Relaxed structures from a DFT study of these cases:
- tetrakis(dimethylamido)hafnium adsorbed on aminated monoclinic HfO2(001), with 3.8 bridging NH2 and 3.8 bridging OH per nm²
- the reaction O-H* + Hf(NMe2)4 → O-Hf(NMe2)3* + HNMe2 (Hf(NMe2)4 = tetrakis(dimethylamido)hafnium) on aminated monoclinic HfO2(001), with 3.8 bridging NH2 and 3.8 bridging OH per nm²
- the reaction Hf(NMe2)4 → HfC8H24N4(H)* (in which the surface's O-H bond parts, with what it took from the surface in brackets; Hf(NMe2)4 = tetrakis(dimethylamido)hafnium) on aminated monoclinic HfO2(001), with 3.8 bridging NH2 and 3.8 bridging OH per nm²
- the reaction N-H* + Hf(NMe2)4 → N-Hf(NMe2)3* + HNMe2 (Hf(NMe2)4 = tetrakis(dimethylamido)hafnium) on aminated monoclinic HfO2(001), with 3.8 bridging NH2 and 3.8 bridging OH per nm²

They can include metastable forms and reference structures, such as a clean host or a free molecule. Learned potentials proposed many of the starting structures, and made any amorphous part.

A slab (C8H48Hf33N12O64), relaxed in r2SCAN+rVV10 with the first 40 atoms held:
165
Lattice="10.179 0 0 0 10.3684 0 0 0 35" pbc="T T F"
H 4.284 1.05 6.001
H 9.374 1.047 6
H 4.287 6.232 6
H 9.374 6.232 6.001
H 3.098 2.048 6.49
H 8.188 2.046 6.488
H 3.101 7.232 6.486
H 8.187 7.23 6.488
N 3.767 1.36 6.815
N 8.857 1.359 6.814
N 3.769 6.544 6.813
N 8.856 6.543 6.814
O 4.429 3.962 7.258
O 9.518 3.962 7.258
O 4.428 9.146 7.258
O 9.518 9.146 7.258
H 0.518 0.019 7.366
H 5.608 0.019 7.366
H 0.519 5.203 7.366
H 5.607 5.203 7.37
O 1.145 0.739 7.639
O 6.234 0.739 7.64
O 1.146 5.924 7.638
O 6.234 5.924 7.642
Hf 2.993 4.974 8.156
Hf 8.082 4.974 8.157
Hf 2.992 10.158 8.157
Hf 8.082 10.158 8.157
Hf 5.071 2.412 8.382
Hf 10.161 2.412 8.382
Hf 5.071 7.597 8.382
Hf 10.16 7.596 8.382
O 1.775 3.385 8.637
O 6.864 3.384 8.637
O 1.775 8.568 8.637
O 6.864 8.569 8.637
O 3.574 1.24 9.471
O 8.664 1.239 9.47
O 3.574 6.424 9.47
O 8.663 6.423 9.471
O 4.041 3.897 9.765
O 9.126 3.896 9.775
O 4.044 9.081 9.768
O 9.126 9.084 9.78
O 0.776 1.692 10.331
O 5.875 1.693 10.333
O 0.781 6.875 10.328
O 5.867 6.882 10.331
Hf 2.465 2.772 10.646
Hf 2.465 7.961 10.65
Hf 7.558 2.774 10.663
Hf 7.548 7.968 10.664
Hf 4.719 0.211 11.112
Hf 9.779 0.227 11.118
Hf 4.696 5.404 11.1
Hf 9.782 5.409 11.11
O 1.314 4.298 11.359
O 6.416 4.303 11.355
O 1.317 9.493 11.35
O 6.43 9.494 11.383
O 3.141 1.328 12.03
O 3.129 6.514 12.037
O 8.212 6.523 12.046
O 8.204 1.334 12.089
O 3.617 3.837 12.302
O 8.715 3.828 12.338
O 3.629 9.018 12.308
O 8.719 9.037 12.349
O 5.432 0.846 13.033
O 0.333 0.866 13.024
O 0.327 6.048 13.014
O 5.427 6.034 13.007
Hf 2.042 4.943 13.25
Hf 2.051 10.125 13.245
Hf 7.152 4.948 13.253
Hf 7.177 10.146 13.328
Hf 4.274 2.393 13.678
Hf 4.301 7.583 13.696
Hf 9.377 7.608 13.726
Hf 9.358 2.382 13.762
O 0.87 3.467 14.038
O 5.981 3.453 14.006
O 0.918 8.616 13.994
O 6.023 8.619 13.999
O 2.7 1.274 14.565
O 2.716 6.453 14.586
O 7.809 6.456 14.603
O 7.781 1.284 14.735
O 3.187 3.935 14.856
O 8.251 3.94 14.898
O 3.194 9.108 14.853
O 8.324 9.153 14.965
O 4.935 1.828 15.703
O 4.962 7.01 15.725
O 10.062 6.98 15.739
O 10.038 1.84 15.79
Hf 1.698 7.915 15.949
Hf 6.79 7.928 15.95
Hf 1.696 2.742 15.961
Hf 6.693 2.785 15.955
Hf 3.766 0.189 16.16
Hf 3.754 5.397 16.182
Hf 8.852 5.39 16.193
Hf 8.885 0.258 16.469
O 5.636 4.497 16.61
O 0.552 9.593 16.606
O 5.615 9.615 16.592
O 0.519 4.452 16.706
H 6.261 5.212 16.931
H 1.162 10.296 16.949
H 6.207 10.338 16.931
H 1.151 5.17 16.984
O 2.352 1.187 17.059
O 2.326 6.392 17.119
O 7.417 6.359 17.127
O 7.18 1.214 17.261
N 2.999 3.792 17.477
N 7.995 8.921 17.549
N 3.015 8.987 17.512
N 8.056 3.735 17.57
H 3.727 3.149 17.783
H 8.926 3.271 17.82
H 8.692 8.233 17.811
H 3.672 8.28 17.821
H 2.512 4.096 18.312
H 2.505 9.285 18.336
H 0.335 2.696 18.357
H 7.741 4.27 18.373
H 7.495 9.137 18.405
N 9.464 0.856 18.709
H 1.344 1.369 18.89
C 0.358 1.817 19.009
H 5.343 9.62 19.003
H 0.557 9.597 19.242
Hf 7.316 1.739 19.306
H 4.52 4.655 19.261
N 5.44 2.74 19.426
H 4.149 1.056 19.511
H 6.258 4.692 19.551
C 9.815 10.094 19.586
H 9.653 4.273 19.675
H 9.032 9.347 19.651
H 3.346 2.589 19.783
C 5.343 4.143 19.783
C 4.279 2.04 19.964
H 0.27 2.174 20.041
H 6.151 8.421 20.021
C 5.749 9.449 20.002
N 6.768 0.053 20.341
H 10.013 0.08 20.607
N 8.197 3.072 20.627
C 9.103 4.196 20.614
H 4.908 9.475 20.712
H 8.561 5.147 20.762
H 5.155 4.274 20.86
H 4.349 1.897 21.057
H 9.851 4.133 21.42
H 7.731 9.109 21.69
C 7.307 10.124 21.656
H 8.104 0.449 21.926
H 6.661 2.337 21.89
C 7.492 3.05 21.902
H 7.067 4.035 22.141
H 6.53 10.18 22.434
H 8.158 2.77 22.732

A slab (C8H48Hf33N12O64), relaxed in r2SCAN+rVV10 with the first 40 atoms held:
165
Lattice="10.179 0 0 0 10.3684 0 0 0 35" pbc="T T F"
H 4.284 1.05 6.001
H 9.374 1.047 6
H 4.287 6.232 6
H 9.374 6.232 6.001
H 3.098 2.048 6.49
H 8.188 2.046 6.488
H 3.101 7.232 6.486
H 8.187 7.23 6.488
N 3.767 1.36 6.815
N 8.857 1.359 6.814
N 3.769 6.544 6.813
N 8.856 6.543 6.814
O 4.429 3.962 7.258
O 9.518 3.962 7.258
O 4.428 9.146 7.258
O 9.518 9.146 7.258
H 0.518 0.019 7.366
H 5.608 0.019 7.366
H 0.519 5.203 7.366
H 5.607 5.203 7.37
O 1.145 0.739 7.639
O 6.234 0.739 7.64
O 1.146 5.924 7.638
O 6.234 5.924 7.642
Hf 2.993 4.974 8.156
Hf 8.082 4.974 8.157
Hf 2.992 10.158 8.157
Hf 8.082 10.158 8.157
Hf 5.071 2.412 8.382
Hf 10.161 2.412 8.382
Hf 5.071 7.597 8.382
Hf 10.16 7.596 8.382
O 1.775 3.385 8.637
O 6.864 3.384 8.637
O 1.775 8.568 8.637
O 6.864 8.569 8.637
O 3.574 1.24 9.471
O 8.664 1.239 9.47
O 3.574 6.424 9.47
O 8.663 6.423 9.471
O 4.04 3.896 9.767
O 9.127 3.896 9.771
O 4.046 9.083 9.766
O 9.126 9.084 9.778
O 0.772 1.701 10.338
O 5.874 1.692 10.333
O 0.777 6.883 10.335
O 5.868 6.88 10.331
Hf 2.467 2.771 10.65
Hf 2.465 7.963 10.649
Hf 7.559 2.773 10.66
Hf 7.549 7.967 10.661
Hf 4.714 0.214 11.113
Hf 9.783 0.224 11.118
Hf 4.696 5.404 11.101
Hf 9.784 5.405 11.107
O 1.326 4.307 11.349
O 1.328 9.509 11.336
O 6.413 4.299 11.356
O 6.426 9.495 11.38
O 3.138 1.329 12.042
O 3.127 6.512 12.035
O 8.215 6.521 12.041
O 8.203 1.333 12.091
O 3.624 3.831 12.314
O 8.716 3.824 12.323
O 3.631 9.017 12.3
O 8.715 9.033 12.338
O 0.324 0.846 13.033
O 5.431 0.853 13.038
O 0.316 6.022 13.022
O 5.427 6.035 13.004
Hf 2.043 4.936 13.248
Hf 7.152 4.945 13.25
Hf 2.057 10.128 13.244
Hf 7.171 10.146 13.315
Hf 4.282 2.398 13.704
Hf 4.296 7.582 13.689
Hf 9.377 7.601 13.713
Hf 9.362 2.386 13.752
O 0.94 8.581 13.938
O 0.892 3.432 14.006
O 5.984 3.455 14.025
O 6.014 8.625 13.993
O 2.702 1.275 14.594
O 2.72 6.446 14.579
O 7.793 6.465 14.59
O 7.776 1.279 14.743
O 3.204 9.122 14.842
O 3.183 3.93 14.875
O 8.267 3.946 14.873
O 8.317 9.158 14.942
O 4.951 7.012 15.72
O 10.049 7.016 15.73
O 4.95 1.83 15.758
O 10.026 1.851 15.781
Hf 1.702 7.906 15.908
Hf 6.775 7.942 15.937
Hf 1.679 2.75 15.966
Hf 6.744 2.772 15.97
Hf 3.745 0.205 16.183
Hf 3.753 5.392 16.19
Hf 8.832 5.415 16.186
Hf 8.876 0.241 16.423
O 0.573 9.626 16.477
O 0.521 4.477 16.619
O 5.624 4.481 16.63
O 5.608 9.632 16.614
H 1.147 5.191 16.921
H 6.25 5.2 16.934
H 1.155 10.314 16.89
H 6.192 10.331 16.998
O 2.34 1.217 17.12
O 2.313 6.389 17.105
O 7.387 6.402 17.11
O 7.29 1.238 17.353
N 2.952 3.827 17.52
N 8.067 3.832 17.476
N 2.988 8.963 17.467
N 7.998 8.942 17.567
H 8.797 3.172 17.705
H 3.677 8.275 17.746
H 3.581 3.108 17.85
H 8.619 8.202 17.872
H 0.21 2.643 18.111
H 2.447 4.168 18.331
H 7.316 9.069 18.32
H 2.483 9.218 18.307
H 7.587 4.022 18.35
N 9.664 0.72 18.702
H 5.145 2.278 18.667
H 0.136 9.066 18.74
C 0.133 2.012 18.996
H 5.287 3.99 19.06
C 0.212 9.971 19.339
H 1.153 1.879 19.361
H 1.275 10.221 19.433
C 5.36 2.979 19.485
H 4.49 0.362 19.581
Hf 7.628 0.97 19.563
H 9.772 2.611 19.751
H 4.392 8.982 19.792
N 6.338 9.775 19.946
N 6.66 2.714 20.048
H 6.406 7.659 20.083
C 4.908 9.888 20.137
H 4.549 2.874 20.227
H 10.021 9.741 20.343
H 7.075 4.732 20.538
H 7.918 8.486 20.493
C 6.829 8.555 20.566
C 7.018 3.735 21.008
H 4.642 10.023 21.199
H 0.428 1.23 21.342
N 8.515 0.942 21.453
H 7.986 3.513 21.457
H 6.57 8.512 21.633
H 6.276 3.812 21.817
H 6.519 0.715 22.134
C 9.801 1.177 22.067
C 7.529 0.85 22.524
H 9.809 2.121 22.639
H 10.056 0.38 22.784
H 7.523 1.76 23.144
H 7.748 0.006 23.196

A slab (C8H48Hf33N12O64), relaxed in r2SCAN+rVV10 with the first 40 atoms held:
165
Lattice="10.179 0 0 0 10.3684 0 0 0 35" pbc="T T F"
H 4.284 1.05 6.001
H 9.374 1.047 6
H 4.287 6.232 6
H 9.374 6.232 6.001
H 3.098 2.048 6.49
H 8.188 2.046 6.488
H 3.101 7.232 6.486
H 8.187 7.23 6.488
N 3.767 1.36 6.815
N 8.857 1.359 6.814
N 3.769 6.544 6.813
N 8.856 6.543 6.814
O 4.429 3.962 7.258
O 9.518 3.962 7.258
O 4.428 9.146 7.258
O 9.518 9.146 7.258
H 0.518 0.019 7.366
H 5.608 0.019 7.366
H 0.519 5.203 7.366
H 5.607 5.203 7.37
O 1.145 0.739 7.639
O 6.234 0.739 7.64
O 1.146 5.924 7.638
O 6.234 5.924 7.642
Hf 2.993 4.974 8.156
Hf 8.082 4.974 8.157
Hf 2.992 10.158 8.157
Hf 8.082 10.158 8.157
Hf 5.071 2.412 8.382
Hf 10.161 2.412 8.382
Hf 5.071 7.597 8.382
Hf 10.16 7.596 8.382
O 1.775 3.385 8.637
O 6.864 3.384 8.637
O 1.775 8.568 8.637
O 6.864 8.569 8.637
O 3.574 1.24 9.471
O 8.664 1.239 9.47
O 3.574 6.424 9.47
O 8.663 6.423 9.471
O 4.039 3.892 9.767
O 9.125 3.896 9.776
O 4.046 9.083 9.766
O 9.124 9.083 9.786
O 0.775 1.695 10.334
O 5.877 1.689 10.328
O 0.781 6.878 10.327
O 5.872 6.877 10.322
Hf 2.463 7.965 10.647
Hf 2.466 2.77 10.652
Hf 7.558 2.773 10.661
Hf 7.546 7.969 10.665
Hf 4.713 0.217 11.11
Hf 9.783 0.227 11.124
Hf 4.702 5.4 11.096
Hf 9.782 5.412 11.106
O 1.319 9.499 11.349
O 1.319 4.302 11.354
O 6.411 4.286 11.365
O 6.429 9.5 11.382
O 3.143 1.33 12.035
O 3.128 6.512 12.032
O 8.218 6.528 12.039
O 8.202 1.339 12.097
O 3.624 3.835 12.321
O 8.716 3.835 12.341
O 3.624 9.021 12.298
O 8.713 9.043 12.369
O 0.335 0.866 13.025
O 5.443 0.871 13.031
O 0.327 6.047 13.01
O 5.441 6.044 12.974
Hf 2.033 4.927 13.251
Hf 7.155 4.947 13.265
Hf 2.064 10.139 13.251
Hf 7.166 10.156 13.319
Hf 4.294 2.405 13.713
Hf 4.275 7.555 13.666
Hf 9.376 7.595 13.728
Hf 9.363 2.394 13.76
O 0.891 3.434 14.016
O 0.913 8.631 13.986
O 5.994 8.632 13.969
O 5.978 3.492 14.07
O 2.744 1.268 14.581
O 2.694 6.441 14.575
O 7.8 6.451 14.588
O 7.778 1.284 14.752
O 3.206 9.101 14.844
O 3.177 3.918 14.883
O 8.275 3.944 14.923
O 8.28 9.157 15.003
O 4.97 6.918 15.632
O 10.07 7.003 15.719
O 4.987 1.829 15.769
O 10.057 1.804 15.758
Hf 1.701 7.922 15.924
Hf 6.669 8.02 15.921
Hf 1.697 2.708 15.971
Hf 6.759 2.79 16.01
Hf 3.852 0.141 16.182
Hf 3.729 5.379 16.188
Hf 8.806 5.477 16.214
Hf 8.876 0.254 16.402
O 0.484 4.442 16.637
O 0.536 9.583 16.609
O 5.589 4.477 16.727
O 5.58 9.503 16.659
H 1.109 5.147 16.939
H 1.151 10.29 16.943
H 6.192 5.209 17.001
O 2.368 1.159 17.071
O 2.32 6.395 17.112
O 7.425 6.582 17.144
O 7.455 1.358 17.4
N 2.951 3.803 17.531
N 8 3.948 17.547
N 3.019 8.951 17.496
H 3.67 8.23 17.782
H 3.622 3.122 17.861
H 8.681 3.267 17.851
N 8.092 9.215 17.925
H 7.139 8.941 18.142
H 8.67 8.436 18.215
H 2.444 4.143 18.34
H 2.447 9.161 18.303
H 5.487 10.138 18.336
H 7.476 4.231 18.364
H 10.14 3.018 18.652
H 5.208 2.157 18.797
N 9.892 0.899 18.882
H 3.705 1.199 18.942
H 1.431 2.114 18.927
H 1.591 0.024 19.171
C 0.373 2.171 19.199
H 0.238 9.235 19.237
N 5.52 0.134 19.305
Hf 7.832 0.697 19.443
C 4.706 1.363 19.356
C 0.557 10.243 19.5
H 7.505 7.8 19.943
H 5.386 8.498 19.932
H 8.751 3.939 20.023
H 3.871 9.406 20.083
C 4.957 9.467 20.186
H 0.317 2.406 20.274
H 4.606 1.693 20.388
H 0.563 10.321 20.596
N 7.559 2.33 20.706
H 7.195 4.418 20.717
C 8.027 3.698 20.796
H 8.954 7.679 20.944
C 7.965 8.162 20.862
N 8.076 9.603 20.902
H 5.207 9.683 21.225
H 7.363 7.781 21.704
H 8.509 3.886 21.768
H 6.327 1.057 21.87
C 6.7 2.084 21.856
H 5.833 2.763 21.865
H 8.871 0.675 22.229
C 8.642 9.977 22.189
H 9.578 9.43 22.381
H 7.24 2.246 22.801
H 7.961 9.741 23.023

A slab (C8H48Hf33N12O64), relaxed in r2SCAN+rVV10 with the first 40 atoms held:
165
Lattice="10.179 0 0 0 10.3684 0 0 0 35" pbc="T T F"
H 4.284 1.05 6.001
H 9.374 1.047 6
H 4.287 6.232 6
H 9.374 6.232 6.001
H 3.098 2.048 6.49
H 8.188 2.046 6.488
H 3.101 7.232 6.486
H 8.187 7.23 6.488
N 3.767 1.36 6.815
N 8.857 1.359 6.814
N 3.769 6.544 6.813
N 8.856 6.543 6.814
O 4.429 3.962 7.258
O 9.518 3.962 7.258
O 4.428 9.146 7.258
O 9.518 9.146 7.258
H 0.518 0.019 7.366
H 5.608 0.019 7.366
H 0.519 5.203 7.366
H 5.607 5.203 7.37
O 1.145 0.739 7.639
O 6.234 0.739 7.64
O 1.146 5.924 7.638
O 6.234 5.924 7.642
Hf 2.993 4.974 8.156
Hf 8.082 4.974 8.157
Hf 2.992 10.158 8.157
Hf 8.082 10.158 8.157
Hf 5.071 2.412 8.382
Hf 10.161 2.412 8.382
Hf 5.071 7.597 8.382
Hf 10.16 7.596 8.382
O 1.775 3.385 8.637
O 6.864 3.384 8.637
O 1.775 8.568 8.637
O 6.864 8.569 8.637
O 3.574 1.24 9.471
O 8.664 1.239 9.47
O 3.574 6.424 9.47
O 8.663 6.423 9.471
O 4.039 3.891 9.769
O 9.127 3.897 9.774
O 4.045 9.084 9.766
O 9.125 9.082 9.788
O 0.776 1.694 10.333
O 5.873 1.696 10.33
O 0.781 6.877 10.327
O 5.87 6.881 10.326
Hf 2.46 7.969 10.645
Hf 2.466 2.771 10.655
Hf 7.559 2.772 10.659
Hf 7.546 7.968 10.665
Hf 4.712 0.219 11.107
Hf 9.786 0.227 11.125
Hf 4.704 5.398 11.096
Hf 9.782 5.412 11.106
O 1.318 4.301 11.358
O 6.419 4.294 11.357
O 1.317 9.497 11.355
O 6.438 9.514 11.366
O 3.143 1.333 12.039
O 3.125 6.513 12.031
O 8.221 6.529 12.04
O 8.205 1.337 12.089
O 3.625 3.837 12.327
O 8.72 3.833 12.337
O 3.619 9.024 12.296
O 8.717 9.044 12.378
O 0.339 0.87 13.026
O 5.439 0.861 13.031
O 0.328 6.048 13.013
O 5.434 6.035 12.976
Hf 2.032 4.922 13.258
Hf 7.157 4.943 13.262
Hf 2.07 10.148 13.261
Hf 7.163 10.156 13.307
Hf 4.25 7.546 13.647
Hf 4.302 2.404 13.721
Hf 9.391 7.596 13.733
Hf 9.37 2.4 13.756
O 5.99 8.611 13.922
O 0.901 3.427 14.021
O 0.92 8.642 14
O 5.994 3.478 14.052
O 2.752 1.263 14.599
O 2.68 6.436 14.58
O 7.808 6.448 14.587
O 7.791 1.284 14.722
O 3.183 3.911 14.894
O 8.292 3.954 14.921
O 3.226 9.103 14.859
O 8.264 9.144 15.023
O 4.95 6.906 15.606
O 10.085 7.022 15.729
O 5.006 1.835 15.761
O 10.064 1.8 15.772
Hf 1.716 7.949 15.945
Hf 6.626 7.982 15.857
Hf 1.706 2.708 15.99
Hf 6.788 2.787 16.013
Hf 3.894 0.148 16.202
Hf 3.728 5.371 16.195
Hf 8.816 5.499 16.221
Hf 8.861 0.251 16.372
O 0.504 4.459 16.617
O 5.642 9.496 16.636
O 0.577 9.641 16.62
O 5.618 4.491 16.691
H 1.12 5.159 16.94
H 1.2 10.349 16.936
H 6.207 5.197 17.035
O 2.434 1.199 17.106
O 2.346 6.422 17.122
O 7.457 6.656 17.149
O 7.451 1.331 17.347
N 8.07 3.936 17.529
N 3.033 8.984 17.527
N 2.953 3.823 17.558
H 8.811 3.27 17.719
H 3.578 3.112 17.917
H 3.637 8.241 17.857
H 7.739 8.508 18.115
N 8.39 9.287 18.112
H 9.279 8.826 18.288
H 2.487 9.293 18.321
H 7.604 4.092 18.413
H 2.442 4.194 18.351
H 5.604 9.583 18.429
H 5.402 2.624 18.702
H 1.005 2.727 19.029
H 1.715 0.523 19.196
N 9.87 1.07 19.179
H 0.595 9.521 19.285
H 4.282 0.836 19.403
H 9.514 3.158 19.441
N 5.774 9.703 19.44
Hf 7.812 0.647 19.489
H 5.883 4.136 19.471
C 0.758 0.182 19.61
C 0.113 2.41 19.587
H 6.756 7.828 19.636
C 5.718 3.061 19.653
H 4.992 7.768 19.835
C 4.614 0.015 20.038
C 5.894 8.362 20.033
N 6.89 2.393 20.152
H 3.774 9.693 20.162
H 4.866 2.996 20.352
H 0.85 0.171 20.708
H 0.384 2.431 20.656
H 9.384 8.632 20.726
H 4.883 0.416 21.016
H 7.773 4.124 20.998
H 6.018 8.456 21.111
C 7.434 3.115 21.287
N 8.053 10.14 21.364
C 8.861 8.965 21.622
H 8.29 2.59 21.716
H 8.242 8.12 21.971
H 6.689 3.247 22.088
H 6.65 0.948 22.403
H 9.614 9.144 22.405
C 7.31 0.097 22.563
H 6.689 9.618 22.904
H 7.98 0.342 23.403

A slab (C8H48Hf33N12O64), relaxed in r2SCAN+rVV10 with the first 40 atoms held:
165
Lattice="10.179 0 0 0 10.3684 0 0 0 35" pbc="T T F"
H 4.284 1.05 6.001
H 9.374 1.047 6
H 4.287 6.232 6
H 9.374 6.232 6.001
H 3.098 2.048 6.49
H 8.188 2.046 6.488
H 3.101 7.232 6.486
H 8.187 7.23 6.488
N 3.767 1.36 6.815
N 8.857 1.359 6.814
N 3.769 6.544 6.813
N 8.856 6.543 6.814
O 4.429 3.962 7.258
O 9.518 3.962 7.258
O 4.428 9.146 7.258
O 9.518 9.146 7.258
H 0.518 0.019 7.366
H 5.608 0.019 7.366
H 0.519 5.203 7.366
H 5.607 5.203 7.37
O 1.145 0.739 7.639
O 6.234 0.739 7.64
O 1.146 5.924 7.638
O 6.234 5.924 7.642
Hf 2.993 4.974 8.156
Hf 8.082 4.974 8.157
Hf 2.992 10.158 8.157
Hf 8.082 10.158 8.157
Hf 5.071 2.412 8.382
Hf 10.161 2.412 8.382
Hf 5.071 7.597 8.382
Hf 10.16 7.596 8.382
O 1.775 3.385 8.637
O 6.864 3.384 8.637
O 1.775 8.568 8.637
O 6.864 8.569 8.637
O 3.574 1.24 9.471
O 8.664 1.239 9.47
O 3.574 6.424 9.47
O 8.663 6.423 9.471
O 4.04 3.895 9.767
O 9.127 3.896 9.769
O 4.046 9.083 9.767
O 9.124 9.084 9.783
O 0.772 1.7 10.339
O 5.878 1.687 10.33
O 0.778 6.883 10.333
O 5.87 6.877 10.326
Hf 2.466 2.771 10.649
Hf 7.56 2.773 10.658
Hf 2.465 7.964 10.65
Hf 7.546 7.968 10.662
Hf 4.717 0.214 11.113
Hf 9.783 0.224 11.121
Hf 4.694 5.405 11.099
Hf 9.785 5.406 11.105
O 1.325 4.308 11.35
O 1.328 9.508 11.339
O 6.408 4.294 11.357
O 6.424 9.489 11.391
O 3.14 1.328 12.04
O 3.125 6.513 12.035
O 8.216 6.524 12.04
O 8.203 1.333 12.093
O 3.62 3.834 12.315
O 8.714 3.824 12.315
O 3.634 9.016 12.304
O 8.714 9.04 12.354
O 0.329 0.849 13.032
O 5.439 0.863 13.033
O 0.316 6.026 13.021
O 5.432 6.046 12.994
Hf 2.043 4.939 13.248
Hf 7.153 4.951 13.242
Hf 2.062 10.129 13.246
Hf 7.168 10.142 13.33
Hf 4.277 2.394 13.702
Hf 9.356 2.382 13.746
Hf 4.3 7.582 13.694
Hf 9.377 7.604 13.718
O 0.942 8.584 13.941
O 0.884 3.436 14.006
O 5.963 3.484 14.039
O 6.014 8.626 14.011
O 2.704 1.276 14.587
O 2.73 6.444 14.579
O 7.789 6.468 14.59
O 7.771 1.276 14.744
O 3.175 3.93 14.878
O 8.263 3.948 14.85
O 3.209 9.125 14.85
O 8.313 9.152 14.983
O 4.943 1.824 15.739
O 4.968 6.982 15.727
O 10.059 7.003 15.717
O 10.009 1.853 15.781
Hf 6.739 2.774 15.948
Hf 1.703 7.892 15.898
Hf 1.661 2.754 15.959
Hf 6.777 7.937 15.959
Hf 3.733 0.212 16.2
Hf 3.761 5.373 16.202
Hf 8.838 5.417 16.17
Hf 8.876 0.25 16.465
O 0.547 9.592 16.507
O 0.524 4.465 16.639
O 5.598 9.615 16.611
O 5.615 4.44 16.719
H 1.156 5.183 16.925
H 1.145 10.293 16.879
H 6.249 5.147 17.019
H 6.162 10.298 17.041
O 2.267 1.193 17.08
O 2.307 6.358 17.096
O 7.421 6.4 17.125
O 7.284 1.269 17.358
H 8.886 3.138 17.447
N 8.117 3.796 17.406
N 2.984 8.907 17.448
N 2.963 3.8 17.534
N 7.951 8.961 17.64
H 3.712 8.238 17.672
H 3.607 3.102 17.881
H 8.57 8.224 17.958
H 4.979 1.683 18.255
H 2.448 4.147 18.336
H 2.473 9.057 18.309
H 7.767 3.889 18.356
H 7.278 9.097 18.395
H 3.971 0.224 18.531
N 9.646 0.749 18.71
H 1.105 2.113 18.728
H 9.715 2.9 18.947
C 4.617 0.975 19.008
H 0.055 9.086 18.987
H 1.368 10.282 19
C 0.109 1.999 19.168
C 0.332 10.091 19.299
H 5.372 3.379 19.509
Hf 7.589 1.174 19.561
N 5.703 0.342 19.699
H 3.935 1.53 19.677
H 6.293 4.86 19.754
H 4.686 8.872 19.962
C 6.093 3.858 20.17
H 0.252 1.964 20.259
N 7.314 3.081 20.29
H 0.301 10.146 20.391
H 8.649 8.625 20.486
C 5.183 9.661 20.549
H 8.646 4.711 20.589
C 8.271 3.81 21.102
H 5.61 4.005 21.148
H 5.98 9.2 21.126
N 8.123 0.143 21.274
H 4.432 10.049 21.256
H 9.127 3.191 21.368
C 8.503 9.126 21.445
H 7.808 4.146 22.042
H 7.73 8.564 21.993
H 9.432 9.014 22.026
H 7.408 1.722 22.479
C 7.752 0.691 22.569
H 6.939 0.109 23.033
H 8.6 0.672 23.271
